r²SCAN+rVV10 gives ZrO2 (Pca2₁) doped with Ge at 6.25% of the cation sublattice (clamped to the polar phase's (111) plane at -1% biaxial strain, in its own lowest orientation, one quasi-random Zr30Ge2O64 cell) an average QTAIM atomic charge of Ge of 2.52 e, an average QTAIM atomic charge of Zr of 2.69 e and an average QTAIM atomic charge of O of -1.34 e.